Computed values

* O interstitial at SiO₂/4H-SiC interfaces on the two polar faces, 4.6 Å into the 4H-SiC from interface 1, the Si face, (0001), of 4H-SiC against SiO2, bonded to 1 C + 1 Si at charge 0, bonded to 3 Si at charge -2: HSE06 (remark: one site in one model; a metastable level; a charge may be bound only by the small cell; this method missed its lab check; includes rebonding) E_vert(-2 → -1) − E_V in 4H-SiC 0.69 eV, structural relaxation energy after vertical charging, q = -2 to q = -1 1.67 eV, configuration coordinate displacement ΔQ for the -1/-2 transition 7.8 amu^½ Å